Computed values

amorphous phase of InGaZnO4 (3 K/ps quench), O atom (bonded to 2 In and 2 Zn at 2.04 to 2.19 Å), quenched structure 7, no defects / HSE06 on r2SCAN geometries (remark: such values missed their lab check; a learned potential made the glass) / quadrupole coupling C_Q of ¹⁷O 1.42 MHz